Calculations on intermetallic Zr₅FeZn₄ [P4/mmm, no. 123] with DFT (LDA) yield a second-order elastic constant C13 of 114.9 GPa, a second-order elastic constant C33 of 163.4 GPa, a second-order elastic constant C44 of 11.00 GPa, a maximum local spin moment of 0.706 μ_B, a MCA energy (positive for easy-axis anisotropy) of 0.001 meV/atom and a MAE per unit volume (positive for easy-axis anisotropy) of 0.013 MJ/m³.
Calculations on lithium chromium oxide (Li₃CrO₈) [I4̄2m, no. 121] with DFT-r2SCAN yield a cell volume per atom of 9.7 Å³/atom.
With r2SCAN+rVV10, we obtain for Sn3S4Te2 [P-3m1] a cell volume per atom of 26.1 Å³/atom.
Calculations on Ag₂Sc₂Te₃Se [Pc, no. 7] (at the lattice parameters of Ag₂In₂Te₃Se) with DFT-HSE06 yield a theoretical direct band gap of 2.574 eV.
Calculations on ZrPd8 [I4/mmm] with EAM (force field) yield a bulk modulus of 152 GPa.
Calculations on Mn5Ir [Cmmm] with PBEsol+SOC yield a mean density of states in a window of roughly ±0.4 eV centred on E_F of 1.150 states/eV per atom, a maximum local spin moment of 3.146 μ_B and a maximum magnitude of the site-projected orbital moment of 0.047 μ_B.
Calculations on gallium chloride (GaCl₂) [Cm, no. 8] with DFT-r2SCAN yield a hole effective mass (harmonic mean over directions) of 0.852 m_e.
Calculations on Bi3GaS3Te3 [Pm] (-1.2% biaxial strain in the (001) plane) with r2SCAN+rVV10 yield a median of the energy distribution of optical transitions of 3.106 eV, a strain energy E_s of 1.760 meV/atom and an average in-plane stress (tensile positive) of -0.761 GPa.
Calculations on zirconium chromium aluminum carbide (Zr₃CrAl₂C₂) [P3̄m1, no. 164] (at the lattice parameters of Zr₃NbAl₂C₂) with DFT-r2SCAN yield a mean density of states in a window of roughly ±0.4 eV centred on E_F of 0.436 states/eV per atom, a spin polarization P close to the Fermi level of 15.20 % and a maximum local spin moment of 1.561 μ_B.
With r2SCAN+D3(BJ), we obtain for CuSbSeTe [R3̄m, no. 166] a crystal density of 6.427 g/cm^3, a mean distance to the closest neighbouring atom of 2.682 Å, a lattice parameter a of 4.139 Å, a cell parameter along the c axis of 40.95 Å and a mean distance between the antimony site and the 3 closest atoms of 2.785 Å.
Experiment gives CoFe (Pm-3m) a saturation moment per atom of 2.42 μB (ordered alloy). Calculations on intermetallic CoFe [P3̄m1, no. 164] with TASK (remark: not the ground state) yield a magnetic moment per atom of 2.31 Bohr magnetons per atom.
Calculations on intermetallic TaCuGa₂ [P4/mmm, no. 123] with AM05 yield an enthalpy of formation of -0.22 eV/atom.
With DFT-HSE06, we obtain for Ti4NiAg [P4/mmm] a bulk modulus of 134 GPa.
Calculations on Zn₅SnS₅Se [Pm, no. 6] with MS0 (remark: doubtful: it includes the strain energy of another functional's geometry) yield an enthalpy of formation of -0.64 eV/atom.
With PET-MAD-S 1.6+D3(BJ) (machine-learned potential), we obtain for C₁₀H₁₈Br₂N₄S₂Sn [P1̄, no. 2] (uniaxial [010] strain of +2.4%) a uniaxial stress (tension positive) of 0.396 GPa.
Calculations on CaY2Pt3 [P4/mmm] with DFT-r2SCAN yield a cell volume per atom of 21.2 Å³/atom.